Simulation summary

| formula | system | method | remark | result |
|---|---|---|---|---|
| free-standing Hf0.5Zr0.5O2 slab (parent phase: monoclinic P21/c, orientation: (010), cation layers: 6) | alternate-plane Hf/Zr ordering, 1 O_ads (peroxo) per 27 Å² on each side | one-shot HSE06 on r2SCAN+rVV10 orbitals and geometries | not checked against measurements; the k-mesh can miss a band edge | Eea relative to the bulk conduction-band edge (mean of both sides) 3.41 eV |
| isolated slab of 6 cation layers cleaved from bulk brookite TiO2 parallel to (100) | 3 adsorbed H2O per face per 28 Å² surface unit cell, indices based on a 9.2 × 5.4 × 5.1 Å unit cell | one-shot HSE06 on r2SCAN+rVV10 orbitals and geometries | not checked against measurements; some molecules are loosely bound and turn easily; sensitive to the arrangement of H; one-shot gaps come out too wide in this compound; the k-mesh can miss a band edge | average electron affinity (EA) of the top and bottom surfaces 3.38 eV; calculated energy band gap (counting any surface states) 4.23 eV |
| free-standing ZrO2 slab (parent phase: monoclinic P21/c, orientation: (111), cation layers: 2) | H2O coverage of 4 per 49 Å² on each side | r2SCAN+rVV10 | not checked against measurements; sensitive to the arrangement of H; the k-mesh can miss a band edge | Eea relative to the bulk conduction-band edge (mean of both sides) 2.30 eV |
| free-standing HfO2 slab (parent phase: monoclinic P21/c, orientation: (100), cation layers: 6) | 2×1 in-plane supercell, unpassivated | r2SCAN+rVV10 | not checked against measurements; the k-mesh can miss a band edge | Eea relative to the bulk conduction-band edge (mean of both sides) 3.38 eV |